First-principles data

We ran DFT-r2SCAN on the 119Sn Mössbauer parameters of SnAu3Mg2La3 (space group No. 38) and found that its chemical isomer shift of tin relative to SnO2 or CaSnO3 is 1.91 mm/s, its quadrupolar splitting for Sn is -0.99 mm/s, its Sn-site V_zz is 11.8 ×10²¹ V/m² and its Sn quadrupolar asymmetry parameter η_Q is 0.21.